First-principles data

[r2SCAN+rVV10] Cs2Pu2ZrS6 in C2/m, monoclinic: atomic volume = 30.7 Å³ per atom